Simulation summary

Formula & Symmetry & Theory & Result \\
\hline
monoclinic NaTe6 & #15 & r2SCAN+rVV10 & n(Te 5s) per atom summed over filled states 1.9; normalized first moment of the occupied Te 5s projected density of states about E_F -11.37 eV; n(Te 5p) per atom summed over filled states 4.1; normalized first moment of the occupied Te 5p projected density of states about E_F -3.03 eV \\
monoclinic RbTlGeS3 & #12 & r2SCAN+rVV10 & occupied Ge 4s band center relative to the valence band maximum -9.87 eV; n(Ge 4p) per atom summed over filled states 2.2; n(S 3p) per atom summed over filled states 4.7; occupied S 3p band center relative to the valence band maximum -2.02 eV \\
monoclinic Ni3Rh & #12 & r²SCAN & net magnetic moment μ 0.8 μ_B/atom \\
orthorhombic La3Ir2Si3 & #63 & r²SCAN & real dielectric function ε_1(633 nm) 3.9; imaginary part of the dielectric function at 633 nm 16 \\